First-principles data

HSE06 run on NNd3Pb (Pm-3m, No. 221) (remark: doubtful: the cells may be in different spin or electronic states, so their differences needn't come from the stated change) finished: net magnetization = 2.2 μ_B/atom